surface dissociation step AlH(CH3)Cl* + * → AlH(CH3)* + Cl* on Al/Ni-terminated NiAl(110); rev-vdW-DF2 (remark: this method puts whole depositions too far uphill); reaction energy for separately adsorbed reactants and products: 0.43 eV
cyclo-C(CHCH3)CHCHCHCH adsorbed on the Al/Co-terminated CoAl(110) surface; rev-vdW-DF2 (remark: this method missed its lab check); chemisorption or physisorption energy (negative if bound): -2.40 eV; formation energy with CH4(g) and H2(g) as reference states: 5.87 eV
gaseous CF2I2, name: difluorodiiodomethane; ωB97M-V//ωB97X-D3(BJ); I 5p character of the added electron's orbital in the geometry-optimised anion: 62 %; C 2s character of the added electron's orbital in the geometry-optimised anion: 19 %; C 2p character of the added electron's orbital in the geometry-optimised anion: 11 %; RMS radius of the excess-electron orbital in the relaxed anion: 2.5 Å
alpha-Al2O3, substitutional carbon impurity at the aluminum site (CAl), minimum-energy configuration at every charge state; hybrid DFT (HSE06) (remark: not checked against measurements); algebraically smallest eigenvalue of Pij, the elastic dipole tensor, in the -1 charge state with EF at the valence-band edge (positive if the crystal expands): 1.6 eV; intermediate principal double-force moment of the defect (elastic dipole, positive = expansive), charge -1, Fermi level at the top of the valence band: 3.5 eV; largest principal value of the elastic dipole tensor in charge state -1 with the Fermi level at the VBM (positive for lattice expansion): 3.5 eV
H at an interstitial site in amorphous In-Ga-Zn oxide (In:Ga:Zn = 5:1:3 at. ratio), number of atoms: 168, sample index: 3; r2SCAN + transition-state theory (remark: a learned potential made the glass; the activation energy is too high, to judge by measurements); activation energy of the defect's diffusivity at charge +1, 100 to 400 °C: 1.18 eV; log10 of the frequency factor D0 for diffusion in cm²/s, charge +1, 100–400 °C: -1.9
Si0.5Ge0.5(100)-(2×1), one H per dimer atom, with 4.9 H per nm² then replaced by I, surface area of 1.23 nm² per cell; r2SCAN+rVV10 (remark: one random arrangement of the alloy); mean Bader charge per added iodine atom bonded to 1 Ge: -0.32 e; ⟨d(I–Ge)⟩ for added I bonded to 1 Ge: 2.538 Å
amorphous InGaZnO_x (In/Ga/Zn molar ratio 1/2/1), Ga atom (neighbours O at 1.83, 1.84, 1.93, 1.96 and 2.20 Å; nearest metal Ga at 3.01 Å; 2.26 Å from the defect) at interstitial H (charge +1; as a hydroxyl; nearest metals Ga at 2.3 Å, Zn at 2.4 Å, Ga at 2.5 Å, Zn at 2.7 Å and Ga at 2.9 Å); HSE06 on r2SCAN geometries (remark: such values missed their lab check; a learned potential made the glass); NQCC C_Q for Ga-71: -12.2 MHz; asymmetry parameter η of the electric field gradient tensor: 0.81
InGaZnO4 (P2/m, no. 10), substitutional gold impurity at the gallium site (AuGa), Ga and Zn ordered in rows, charge +1, spin 1/2, about Cs symmetry, nucleus: O with 2 Zn at 2.00 Å, 1 Ga at 2.10 Å and 1 Au at 2.24 Å, with the most spin; r2SCAN on HSE06 geometries; quadrupolar coupling constant χ of oxygen-17: -9.11 MHz; net unpaired spin inside the atomic Voronoi polyhedron: 0.463 electrons
m-Hf0.5Zr0.5O2 (-111) slab in vacuum (P21/c, 5 cation layers), alternating Hf and Zr planes, 3 H2O adsorbed per 44 Å² cell on each surface; r2SCAN+rVV10 (remark: not checked against measurements); avg. M–OH bond length (surface OH, bound to 2 cations): 2.20 Å; average Bader charge per surface OH group with 2 cation neighbors: -0.70 e; average M–H2O bond length for surface H2O coordinated to 1 cation: 2.30 Å; average Bader charge of surface H2O bonded to 1 cation: 0.00 e
Si(100)-(2×1):H,NH2 with one of each on every dimer and all NH2 along the same edge of the row, surface N atom (bonded to H and Si, and to Hf of the adsorbate; level with the adsorbate-free surface's top heavy atom) beside the adsorbed product of the step N-H* + HfCl4 → N-HfCl3* + HCl, coverage = 0.85/nm2; HSE06 ΔSCF on r2SCAN+rVV10 geometries (remark: its lab check passed, but had no case like this; the product may have lower forms); EB(N 1s) (adsorbate-free surface E_vac = 0, calibrated to one experimental line): 401.30 eV
wz-AlN:Li,Ta with 16.7% Li and 16.7% Ta as percentages of all cation sites, relaxed lattice parameters and positions (zero stress), one Al32Li8Ta8N48 SQS, no configurational averaging; DFT (LDA) (remark: the same calculation in r2SCAN+rVV10 missed its lab check; functionals disagree widely); electromechanical coupling coefficient k_t²: 34.5 %
dissociative attachment process e + MnOCl → O + MnCl⁻ in the gas phase; r2SCAN-D4//ωB97X-D3(BJ) (remark: not checked against measurements); reaction threshold energy from thermochemistry at 0 K: 3.15 eV
the gas-phase reaction BCl2Br → BClBr + Cl; PBE0-D3(BJ); B-Cl internuclear distance to the outgoing ligand in the undissociated reactant: 1.735 Å; total bond order to the leaving ligand (Wiberg-Mayer analysis): 1.22; compliance-based force constant of the bond that breaks: 364 N/m; sum of Bader atomic charges over the leaving ligand in the reactant: -0.69 e; vertical electronic dissociation energy (unrelaxed fragments): 496 kJ mol⁻¹
reaction of adsorbed H2 with adsorbed O to give adsorbed OH and adsorbed H on Ru(0001) pre-covered with 11.8 O atoms per nm², in-plane cell area 1.02 nm²; rev-vdW-DF2 (remark: this method missed its lab check on clean surfaces' barriers; a stray imaginary mode, so a lower structure may lie near); barrier height from the separately adsorbed reactants: 0.87 eV
bare Si(001)-2×1 surface, reaction Sb (adatom) + Si (top layer) → Sb (top layer) + Si (adatom) (an adatom's exchange into the top layer), A = 2.36 nm² per surface cell; RPBE//r2SCAN+rVV10 (remark: not checked against measurements; a bare dimer is flat rather than buckled in some state; its electronic state is in doubt; other bonds change too); activation energy: 1.63 eV; reverse barrier height Eb,rev: 1.36 eV
TiAl (P4/mmm, no. 123), Al randomly substituted for Ti, c = 5.9/100 per lattice site, or 12% relative to Ti sites only; DFT-PBEsol; RMS atomic displacement from lattice sites: 0.05 Å; largest principal strain against the perfect crystal at equal volume (in any cell, uncertain by up to 2 points): 0.4 %